Task: estimate the DFT (PBEsol) result for a Fe substitutional on In (FeIn) in bixbyite In2O3 (Ia-3) (S6-symmetric In site, charge +2, 3 unpaired electrons).
Answer: on-site force constant of Fe along the softest direction 16.5 eV/Å², Fe self-force constant in the principal direction of intermediate stiffness 21.7 eV/Å² and largest eigenvalue of the on-site force-constant matrix of Fe 21.7 eV/Å²

Task: estimate the r²SCAN+rVV10 on r²SCAN geometries result for low-density a-SiO2 with one extra Mg atom (total cell charge 0, mean over cells of the lowest-energy site) (remark: not checked against measurements; the glass is a bond-switching model).
Answer: dissolution energy relative to bulk Mg 0.25 eV and dissolution energy with respect to a free Mg atom -1.57 eV

Q: What does DFT (PBEsol) give for the band of the antisymmetric deformation of SiH3 bonded to Si (2 modes per cell) at the reacting site after the step SiH4(g) → SiH3* + H* (at two neighbouring top atoms (bare Si and bare Si)) on otherwise H-covered Si(111) (1.2 nm² cell) (remark: the product may have lower forms)?
A: The harmonic band position averaged over modes with intensities as weights is 885 cm^-1.

Task: estimate the scalar-relativistic ωB97M-V result for an isolated pair of neutral B and Zr atoms (lowest electronic state found, classical scattering by the repulsive part of the potential, by centre-of-mass energy) (remark: not checked against measurements).
Answer: momentum-transfer cross section at 100 eV 2.39 Å², momentum-transfer cross section at 300 eV 1.34 Å², momentum-transfer cross section at 1000 eV 0.602 Å² and momentum-transfer cross section at 3000 eV 0.252 Å²

Task: estimate the DFT (PBEsol) result for a single adatom of Mo at a step of type A (square microfacet) on Rh(111) (remark: the same calculation in r2SCAN+rVV10 missed its lab check on metal adatoms; the adatom is metastable, as it's lower once it enters or rearranges the surface).
Answer: E_ads(step foot) relative to the gas-phase atom (negative = exothermic) -6.955 eV

Q: What does B3LYP-D4/C-PCM with no outer waters give for the uncharged aqueous species [Hf(C2H4NO2)2(OH)2(H2O)] (pentagonal bipyramidal, singlet, ligand bound by 2 amine N and 2 carboxyl O; ligand, in any protonation state: glycinate)?
A: The length of the shortest bond between Hf and a carboxyl O of the ligand is 2.164 angstrom, the greatest interatomic distance between hafnium and a carboxyl oxygen bonded to it is 2.208 angstrom, the shortest bond length from Hf to the ligand's amine N is 2.356 Å, the longest bond length from Hf to the ligand's amine N is 2.396 Å, the minimum Hf–OH bond distance is 2.005 angstrom and the d_max(Hf–OH) is 2.012 angstrom.

Q: What does DD-PBE0 on r²SCAN geometries give for interstitial K in a-C:H (36 at.% H) (0 charge state, average over supercells) (remark: not checked against measurements; the glass is a bond-switching model; charge or spin leaves the guest in some cells)?
A: The energy barrier to migrate 10 Å from the most stable site is 1.48 eV.

Q: What does r²SCAN+rVV10 give for initially unpassivated cubic TaN(100) with oxygen adsorbed to an areal density of 2.6 atoms/nm² (surface area of 0.77 nm² per cell) (remark: a rebuilt layer, which a real surface needn't reach; r2SCAN+rVV10's magnetism here may be an artefact; the starting surface has a lower form)?
A: The vacuum level relative to the Fermi level is 4.79 eV and the Δφ vs. the unmodified surface is 1.67 eV.

Q: What does ωB97M-V//ωB97X-D3(BJ) give for the gas-phase dissociation S2F10⁻ → SF5⁻ + SF5 (parent molecule: disulfur decafluoride) (remark: not checked against measurements)?
A: The fragmentation energy at 0 K is 0.80 eV.

Q: What does scalar-relativistic PBE0 give for an isolated pair of neutral Fe and Tc atoms (lowest electronic state found, head-on collision, by centre-of-mass energy) (remark: not checked against measurements)?
A: The closest-approach distance at 1000 eV is 0.598 angstrom and the closest-approach distance at 3000 eV is 0.4185 angstrom.

Q: What does PBE0-D3(BJ)//ωB97X-D3(BJ) give for the gas-phase dissociative electron attachment e⁻ + WF5(OtBu) → WF5⁻ + OtBu (remark: not checked against measurements)?
A: The thermochemical threshold Eth(0 K) is 1.78 eV.

Task: estimate the LAK on r²SCAN geometries result for SnO2 (P42/mnm) doped on the Sn site at an atomic ratio As/(As+Sn) of 4.17% (1.1×10²¹ cm⁻³) (periodic neutral impurities, r2SCAN lattice of the undoped host, spin-orbit coupling neglected) (remark: not checked against measurements; the Fermi level is uncertain).
Answer: Fermi energy EF above the conduction-band minimum (CBM) 1.137 eV